Simulation summary

amorphous HfO₂ with 6.7×10¹⁴ OH/cm², reaction O-[C3H9Si]* + Hf(OtBu)4 → O-Hf(OtBu)3* + [C3H9Si]OtBu (Hf(OtBu)4 = tetrakis(tert-butoxo)hafnium) at a full inhibitor layer of (dimethylamino)trimethylsilane (bound by SiMe3(NMe2) + H* → SiC3H9* + C2H7N; 2.5 per nm²), A = 1.19 nm², P = 10 Pa
functional: transition-state theory on r²SCAN+rVV10
remark: not checked against measurements; crowded by its periodic images; one patch of a glass that a learned potential made; with estimated vibrations
base-10 logarithm of the Arrhenius A factor for reaction from the adsorbed precursor state in s⁻¹ at 250 °C: 10.4
log10 of the first-order rate constant for reaction of the adsorbed species, in s⁻¹, at 250 °C: -8.9

clean TiN(100), reaction Ru(tmm)(CO)3 → Ru(tmm)(CO)2* + CO* (Ru(tmm)(CO)3 = tricarbonyl(trimethylenemethane)ruthenium) at a full inhibitor layer of octylphosphonic acid (bound by OctPO3H2 → PC8H18O3* + ½ H2; 5.0 per nm²), less one molecule per cell,, A = 1.78 nm², P = 10 Pa
functional: transition-state theory on optB88-vdW//r²SCAN+rVV10
remark: not checked against measurements; from a constrained structure, not a true saddle; its electronic state is in doubt; with estimated vibrations
Arrhenius Ea of the reaction from the adsorbed state at 250 °C: 3.46 eV
log10 of the first-order rate constant for reaction of the adsorbed species, in s⁻¹, at 250 °C: -22.0

methylated amorphous SiO2 (a model of SiOCH), with 2.8 Si-CH3 and 1.4 OH per nm², carrying the product of Mo(CO)6 → Mo(CO)5* + CO, reaction Mo(CO)5* + H2 → Mo(CO)4(H2)* + CO, 1.45 nm² cell, gas at 10 Pa
functional: transition-state theory on ωB97M-V//r²SCAN+rVV10
remark: not checked against measurements; one patch of a glass that a learned potential made; the ligand could probably leave far faster unaided; the slab may have a lower form
common logarithm of the net per-site reaction rate in s⁻¹ at 150 °C, competition from other reactions ignored: -7.8
common logarithm of the net per-site reaction rate in s⁻¹ at 250 °C, competition from other reactions ignored: -5.0
common logarithm of the net per-site reaction rate in s⁻¹ at 350 °C, competition from other reactions ignored: -3.1
common logarithm of the net per-site reaction rate in s⁻¹ at 450 °C, competition from other reactions ignored: -1.7

W(110) (clean surface), reaction HfCp2Me2 → Hf(C5H5)2Me* + Me* (HfCp2Me2 = bis(cyclopentadienyl)dimethylhafnium) at a full inhibitor layer of aniline (bound by aniline → C6H6N* + ½ H2; 2.7 per nm²), supercell area of 1.48 nm²
functional: rev-vdW-DF2//r²SCAN+rVV10
remark: not checked against measurements; from a constrained structure, not a true saddle; its electronic state is in doubt
apparent activation energy relative to the separated reactants: 2.56 eV
energy barrier with respect to the adsorbed state: 3.28 eV

Ru(0001) (clean surface), bis(cyclopentadienyl)dimethylhafnium adsorbed on a full inhibitor layer of trimethoxy(propyl)silane (bound by Si(nPr)(OMe)3 → SiC6H15O3* + ½ H2; 1.9 per nm²), A = 1.57 nm², P = 10 Pa
functional: transition-state theory on optB88-vdW//r²SCAN+rVV10
remark: not checked against measurements; with estimated vibrations
log10 θeq of the intact molecule at 250 °C, neglecting reactions: -6.7